Simulation summary

Calculations on MnF4 [P-421m] (element: Li) with r2SCAN+U yield a mean binding energy of lithium atoms occupying interstitial voids of 5.72 eV/atom, a V_avg for Li intercalation of 5.72 V, a ΔV/V0 on Li insertion of 12.2 %, an inserted Li per f.u. of 0.5 and a ΔE vs. competing phases (Li-filled host) of 28 meV atom⁻¹.